NH$_{2}$-functionalized α-cristobalite SiO$_{2}$(101) (4.9 groups nm⁻²), (dimethylamino)trimethylsilane adsorbed, slab cell with a surface area of 1.63 nm² by transition-state theory on ωB97M-V//r²SCAN+rVV10 (remark: not checked against measurements; the slab has a lower form; the surface is metastable, as it has a lower form) → Arrhenius activation energy of molecular desorption (250 °C) 0.57 eV, log10 of the rate constant of molecular desorption in s⁻¹ (150 °C) 10.3, log10 of the rate constant of molecular desorption in s⁻¹ (250 °C) 11.6, log10 of the rate constant of molecular desorption in s⁻¹ (350 °C) 12.5, log10 of the rate constant of molecular desorption in s⁻¹ (450 °C) 13.1
amorphous Al$_{2}$O$_{3}$ surface with an OH density of 7.2 nm⁻², MoCl5 adsorbed on a full inhibitor layer of butylphosphonic acid (bound by BuPO3H2 + OH* → PC4H10O3* + H2O; 5.4 per nm²), less one molecule per cell,, slab cell with a surface area of 1.11 nm² by transition-state theory on r²SCAN+rVV10 (remark: not checked against measurements; one patch of a glass that a learned potential made; the reference layer relaxed to a lower form; the slab has a lower form; with estimated vibrations) → Arrhenius activation energy of molecular desorption (400 °C) 1.42 eV, log10 of the prefactor of molecular desorption in s⁻¹ (400 °C) 19.4, log10 of the rate constant of molecular desorption in s⁻¹ (250 °C) 5.7, log10 of the rate constant of molecular desorption in s⁻¹ (400 °C) 8.8, log10 of the rate constant of molecular desorption in s⁻¹ (550 °C) 10.7
non-crystalline Si$_{3}$N$_{4}$ with 4.3 surface NH$_{2}$ and 4.3 surface NH per square nanometer, (2,4-dimethylpentadienyl)(ethylcyclopentadienyl)ruthenium adsorbed on a full inhibitor layer of acetic acid (bound by AcOH + NH2* → C2H3O2* + NH3; 4.3 per nm²), slab cell with a surface area of 1.16 nm² by transition-state theory on rev-vdW-DF2//r²SCAN+rVV10 (remark: not checked against measurements; one patch of a glass that a learned potential made; the slab has a lower form; with estimated vibrations) → Arrhenius activation energy of molecular desorption (250 °C) 0.73 eV, log10 of the rate constant of molecular desorption in s⁻¹ (150 °C) 10.1, log10 of the rate constant of molecular desorption in s⁻¹ (250 °C) 11.8, log10 of the rate constant of molecular desorption in s⁻¹ (350 °C) 13.0
a-WO$_{3}$ with 4.1 OH/nm² (W native oxide model), butylphosphonic acid adsorbed, slab cell with a surface area of 1.46 nm² by transition-state theory on r²SCAN+rVV10 (remark: not checked against measurements; one patch of a glass that a learned potential made) → Arrhenius activation energy of molecular desorption (250 °C) 1.65 eV, log10 of the prefactor of molecular desorption in s⁻¹ (250 °C) 19.9, log10 of the rate constant of molecular desorption in s⁻¹ (150 °C) 0.2, log10 of the rate constant of molecular desorption in s⁻¹ (250 °C) 4.0, log10 of the rate constant of molecular desorption in s⁻¹ (350 °C) 6.5, log10 of the rate constant of molecular desorption in s⁻¹ (450 °C) 8.3
TiN(111) terminated by a full O overlayer where the next N plane would sit, with one H per three O, ethanol adsorbed, slab cell with a surface area of 0.93 nm² by transition-state theory on rev-vdW-DF2//r²SCAN+rVV10 (remark: not checked against measurements) → Arrhenius activation energy of molecular desorption (250 °C) 0.65 eV, log10 of the rate constant of molecular desorption in s⁻¹ (150 °C) 9.0, log10 of the rate constant of molecular desorption in s⁻¹ (250 °C) 10.5, log10 of the rate constant of molecular desorption in s⁻¹ (350 °C) 11.5, log10 of the rate constant of molecular desorption in s⁻¹ (450 °C) 12.2
bare Mo(110), H2O adsorbed on a full inhibitor layer of aniline (bound by aniline → C6H6N* + ½ H2; 2.6 per nm²), 1.54 nm² cell by transition-state theory on r²SCAN+rVV10 (remark: this method missed its lab check on layers' densities and losses) → Arrhenius activation energy of molecular desorption (250 °C) 0.17 eV, log10 of the prefactor of molecular desorption in s⁻¹ (250 °C) 13.8, log10 of the rate constant of molecular desorption in s⁻¹ (150 °C) 11.8, log10 of the rate constant of molecular desorption in s⁻¹ (250 °C) 12.2, log10 of the rate constant of molecular desorption in s⁻¹ (350 °C) 12.5, log10 of the rate constant of molecular desorption in s⁻¹ (450 °C) 12.6
amorphous HfO2 with 6.7 OH per nm², HfCl4 adsorbed on a full inhibitor layer of trimethoxy(phenyl)silane (bound by SiPh(OMe)3 + H* → SiC8H11O2* + CH4O; 2.5 per nm²), 1.19 nm² cell by transition-state theory on r²SCAN+rVV10 (remark: not checked against measurements; one patch of a glass that a learned potential made; with estimated vibrations) → Arrhenius activation energy of molecular desorption (250 °C) 0.96 eV, log10 of the prefactor of molecular desorption in s⁻¹ (250 °C) 18.7, log10 of the rate constant of molecular desorption in s⁻¹ (150 °C) 7.3, log10 of the rate constant of molecular desorption in s⁻¹ (250 °C) 9.5, log10 of the rate constant of molecular desorption in s⁻¹ (350 °C) 11.0
W(110) (clean surface), (cyclopentadienyl)tris(dimethylamido)hafnium adsorbed on a full inhibitor layer of benzotriazole (bound by benzotriazole → C6H5N3*; 2.0 per nm²), slab cell with a surface area of 1.48 nm² by transition-state theory on rev-vdW-DF2//r²SCAN+rVV10 (remark: not checked against measurements; the adsorbed precursor has a lower state, perhaps behind a barrier; with estimated vibrations) → Arrhenius activation energy of molecular desorption (250 °C) 0.93 eV, log10 of the rate constant of molecular desorption in s⁻¹ (150 °C) 8.0, log10 of the rate constant of molecular desorption in s⁻¹ (250 °C) 10.2, log10 of the rate constant of molecular desorption in s⁻¹ (350 °C) 11.6